Calculated properties

| formula | space group | case | expt. | method | calculated energy band gap [eV] |
|---|---|---|---|---|---|
| TlCu3Se2 | C2/m, monoclinic | - | - | r2SCAN | 0.27 |
| KGaBr6 | P1, triclinic | -1% uniaxial strain along [001] | - | HSE06 | 3.39 |
| PbCdTe2 | Amm2, orthorhombic | - | - | SCAN | 0.00 |
| RhNiAl | P3m1 | - | - | vdW-DF-cx | 0.00 |
| Pb4ZnS2Se3 | R-3m, rhombohedral | - | - | HSE06 | 0.64 |
| Ti2Zr2O | P4/mmm | +0.8% biaxial strain in the (110) plane | - | PBEsol | 0.00 |
| Ba2CdSeO6 | Fm-3m, cubic | - | - | QSGW | 2.59 |
| Pb2CdS3 | I4/mmm, tetragonal | - | - | HSE06 | 0.85 |
| RbKInP | P63mc, hexagonal | on the lattice of RbKNaP | - | HSE06 | 0.60 |
| indium antimonide | Cmcm, orthorhombic | +4.5% shear strain between [010] and [100] | unstrained InSb (cubic, F-43m): band gap = 0.18 eV (300 K) | HSE06 | 0.00 |
| Ag2SnSe3 | Cmc21 | - | Ag2SnSe3 (phase not stated): band gap = 0.84 eV (77 K, photoelectric gap, photoconductivity) | r²SCAN+rVV10 | 0.15 |
| C8H8OSe2 | P-1 | - | - | r²SCAN+rVV10 | 1.99 |